amorphous InGaZnO$_4$ cooled from the melt at 270 K/ps, O atom (neighbours Zn at 1.84 Å (which has 3 O), Zn at 1.94 Å (5 O), In at 2.03 Å (6 O)), sample 3, generated by quenching, no defect introduced, smeared by 1 eV, energy axis anchored to the peak position measured for ZnO by r²SCAN with a full core hole (remark: such values missed their lab check; a learned potential made the glass) -> X-ray absorption onset E$_{onset}$ at the O K edge (0.25 Mb criterion) 531.47 eV, E$_{centroid}$ (O K-edge XAS, 528–548 eV) 538.62 eV, position of the 1st of 3 absorption peaks at the O K edge 533.7 eV, O K-edge XAS peak position (peak 2 of 3) 537.6 eV, energy of the 3rd of 3 peaks in the O K-edge XAS spectrum 541.0 eV